| Crystal | Space group | System | Theory | ΔHf [eV atom⁻¹] |
|---|---|---|---|---|
| BiSbS3 | Pnma | no spin | r2SCAN+rVV10 | -0.38 |
| Ti5VNi4 intermetallic | P4/m | - | r2SCAN | -0.30 |
| Ba3YWAs5 | P-1 | - | HSE06 | -1.04 |
| scandium cobalt nickel arsenide ScCoNi3As4 | P21/m | - | r2SCAN+rVV10 | -0.46 |
| Ta6GeBi | P4/nmm | - | r2SCAN | -0.08 |
| Ag2Ge2RuS5 | P1 | - | r2SCAN+rVV10 | -0.31 |
| Ta2PtSn3 intermetallic | I4/mmm | - | r2SCAN | -0.08 |
| yttrium manganese telluride Y2Mn2Te5 | C2/m | - | r2SCAN+rVV10 | -1.12 |